DFT results

crystal & space group & system & functional & remark & result \\
\hline
In0.875Ga0.125As/In0.6875Al0.3125P on In0.625Al0.375As(001) & - & - & HSE06+SOC & - & conduction band step from In0.875Ga0.125As to In0.6875Al0.3125P 0.876 eV; valence band step from In0.6875Al0.3125P to In0.875Ga0.125As 0.502 eV; theoretical band gap E_g of In0.875Ga0.125As 0.362 eV; theoretical band gap E_g of In0.6875Al0.3125P 1.74 eV \\
P42/mbc SeO2(100) on P3221 SiO2(10-10) & - & - & r2SCAN+rVV10 & - & shortest nearest-neighbour distance across the interface 1.64 Å \\
Im-3m iron(100)/Fm-3m sodium chloride (100) junction & - & - & r2SCAN+rVV10 & this method failed a lab check: work of separation & interfacial work of separation 0.358 J/m^2 \\
I4/mmm MoSi2(001) on R-3m YOF(0001) & - & - & r2SCAN+rVV10 & - & shortest nearest-neighbour distance across the interface 1.92 Å; potential step due to the interface dipole 1.65 eV \\
W(110) on N-ended TaN(10−12) (tungsten carbide structure) & - & - & r2SCAN+rVV10 & - & interfacial work of separation 3.75 J/m^2; work of adhesion (capped at twice the metal surface energy) 3.75 J/m^2; angle of contact 92.3 degrees; interlayer distance at the interface 1.47 Å \\
P63/mmc Ru(10-10) on P42/mnm MgF2(110), fit 2 & - & - & r2SCAN+rVV10 & this method failed a lab check: work of separation & interfacial work of separation 0.788 J/m^2 \\
junction between ZnxCd1−xSe (x = 0.25) and Hg0.5625Cd0.0625Mg0.375Se (substrate: Zn0.25Cd0.75Se(001)) & - & - & HSE06+SOC & - & conduction band step from Zn0.25Cd0.75Se to Hg0.5625Cd0.0625Mg0.375Se -0.397 eV; valence band step from Hg0.5625Cd0.0625Mg0.375Se to Zn0.25Cd0.75Se -0.0951 eV; theoretical band gap E_g of Zn0.25Cd0.75Se 1.54 eV; theoretical band gap E_g of Hg0.5625Cd0.0625Mg0.375Se 1.04 eV \\
Pm-3m ScPt(110)/P42/mnm tin dioxide (110) junction, lattice match 3 & - & - & r2SCAN+rVV10 & this method failed a lab check: work of separation & interfacial work of separation 2.42 J/m^2 \\
vanadium nitride/beryllium telluride (110) & - & - & r2SCAN with HSE06 band edges & this method failed a lab check: a barrier's change between two contacts on one III–V crystal; this method failed a lab check: a barrier's change between two nitrides or other such compounds on Si or Ge & n-SBH 1.95 eV; p-SBH 0.455 eV \\
P63/mmc titanium(0001)/P-43m copper niobium sulfide (110) junction & - & - & r2SCAN+rVV10 & - & shortest nearest-neighbour distance across the interface 2.33 Å \\
ZnSbP & P41, #76 & - & r2SCAN & - & modulus of elasticity in shear 32 GPa; Young's modulus 80 GPa \\
RaLaFe2O5 & Pmma, #51 & - & r2SCAN & - & largest atomic magnetic moment 3.58 μ_B; saturation magnetisation μ_0M_s 0.00 T; magnetic energy difference ΔE = E_other − E_FM (lowest-energy other order) -159.4 meV per magnetic atom \\
Fm-3m barium fluoride (110)/P63/mmc gallium(II) sulfide (0001) junction & - & - & r2SCAN+rVV10 & - & interfacial work of separation 0.216 J/m^2; shortest nearest-neighbour distance across the interface 3.35 Å; potential step due to the interface dipole -0.136 eV \\
Pbam Bi2Al4O9(100) on Fd-3m Si(100), fit 4 & - & - & r2SCAN+rVV10 with HSE06 band edges & - & valence band step from Si to Bi2Al4O9 -1.82 eV; conduction band step from Si to Bi2Al4O9 0.927 eV \\
Im-3m niobium(110) on top of I-42m Cu2ZnSiTe4(001) & - & - & r2SCAN+rVV10 with HSE06 band edges & this method failed a lab check: a barrier's change between two metals on one substrate & n-SBH 0.563 eV; p-SBH 0.315 eV \\
Fm-3m strontium fluoride (111)/P63/mmc gallium(II) sulfide (0001) junction, lattice match 2 & - & - & r2SCAN+rVV10 & - & interfacial work of separation 0.215 J/m^2; shortest nearest-neighbour distance across the interface 3.00 Å; potential step due to the interface dipole -0.0390 eV \\
AuOs in contact with a-Al2O3 & - & - & r2SCAN with HSE06 band edges & a learned potential made the glass; doubtful & p-SBH 3.63 eV \\
Fm-3m potassium fluoride (100)/Pm-3m lanthanum aluminate (110) junction, lattice match 2 & - & - & r2SCAN+rVV10 & - & interfacial work of separation 0.564 J/m^2; shortest nearest-neighbour distance across the interface 2.45 Å; potential step due to the interface dipole -2.04 eV \\
Ni3InSn & R-3m & (0001) surface, no spin & r2SCAN & - & surface energy γ 1.21 J/m^2 \\
P63/mmc BN(0001) on Imma Zn2SnO4(001) [spinel (100)] & - & - & r2SCAN+rVV10 & - & interfacial work of separation 0.653 J/m^2; shortest nearest-neighbour distance across the interface 1.52 Å; potential step due to the interface dipole -0.200 eV \\
yttrium(II) oxide & R-3m, #166 & - & r2SCAN & - & net spin moment 0.00 μB/atom \\
Fm-3m barium fluoride (111)/P-1 HZO(001) [baddeleyite (001)] junction & - & - & r2SCAN+rVV10 & - & interfacial work of separation 1.27 J/m^2; shortest nearest-neighbour distance across the interface 2.15 Å; potential step due to the interface dipole -2.38 eV \\
junction between indium arsenide and Al0.625Ga0.375As0.5Sb0.5 (substrate: InP(001)) & - & - & HSE06+SOC & - & conduction band step from InAs to Al0.625Ga0.375As0.5Sb0.5 1.20 eV; valence band step from Al0.625Ga0.375As0.5Sb0.5 to InAs 0.0342 eV; theoretical band gap E_g of InAs 0.319 eV; theoretical band gap E_g of Al0.625Ga0.375As0.5Sb0.5 1.56 eV \\
P4/mmm MnIr(112)/F-43m zinc sulfide (110) junction & - & - & r2SCAN+rVV10 & - & shortest nearest-neighbour distance across the interface 2.24 Å; potential step due to the interface dipole -0.712 eV \\